r²SCAN predicts that gallium mononitride (GaN) in P6_3mc, hexagonal (wurtzite phase, under pure shear stress on the (11-22) plane in the [-1-123] direction) has a length of the most stretched Ga–N bond at 17.5% shear strain of 2.010 Å, a length of the most stretched Ga–N bond at 21% shear strain of 2.022 Å, a length of the most stretched Ga–N bond at 24.5% shear strain of 2.034 Å, a length of the most stretched Ga–N bond at 28% shear strain of 2.044 Å, a length of the most stretched Ga–N bond at 29.8% shear strain of 2.049 Å and a length of the most stretched Ga–N bond at 31.5% shear strain of 2.052 Å.